DFT results

Q: What does SevenNet-l3i5 (machine-learned potential) give for a neutral Co vacancy in cattierite (CoS2) (24-atom supercell, Co-rich conditions)?
A: The ΔEf is 1.2 eV.

Task: estimate the SCAN result for LaGaSe2 (Pm) (remark: doubtful: it includes the strain energy of another functional's geometry).
Answer: formation energy -1.6 eV atom⁻¹

Task: estimate the PET-OMat-S (machine-learned potential) result for a (110) slab of Sc3Zr (P4/mmm) (slab thickness = 11.3 Å).
Answer: E_surf 1.1 J m⁻²

Q: What does HSEsol give for the (001) surface of NbNiGe (I4/mmm) (12.9 Å film)?
A: The mean density of states in a window of roughly ±0.2 eV centred on EF is 0.496 states/eV per atom.

Q: What does PBEsol give for a (11-20) slab of AuInBi (P3m1) (slab thickness = 4.7 Å)?
A: The average nearest-neighbor distance ⟨dNN⟩ is 2.817 Å, the height difference between the highest and lowest nuclei in the film is 2.731 Å and the separation of the closest pair of atoms is 2.735 Å.

Task: estimate the r²SCAN result for SrCuCrS3 (P21/m).
Answer: lattice parameter a 7.565 Å, b 3.744 Å, cell length c 8.469 Å and interaxial angle β in the conventional cell 106.7 °

Task: estimate the optB88-vdW result for a substitutional Pb impurity at the Al site (13-fold site) in Ti6Pt7Al16 (Fm-3m) (sublattice concentration 1/16).
Answer: mean density of states in a window of roughly ±0.4 eV centred on EF 0.367 states/eV per atom

Q: What does HSE06 give for a (10-10) slab of Sc3Ru2Ir (P-3m1) (slab thickness = 11.7 Å)?
A: The workfunction is 3.7 eV.

Task: estimate the HSE06+D3 result for ZnAs2F12 (P-1).
Answer: computed bandgap energy 6.8 eV

Q: What does WC give for a (010) slab of CoCu3 (C2/m) (slab thickness = 4.9 Å) (remark: doubtful)?
A: The DOS spin polarization near EF is -61.20 %.

Q: What does PBEsol give for a (100) slab of Sn5SSe4 (C2/m) (slab thickness = 6.0 Å)?
A: The ionisation energy is 4.8 eV.

Q: What does HSE06 give for Fr2RbNbTe4 (I-42m)?
A: The lattice parameter a is 9.444 Å and the cell length c is 8.913 Å.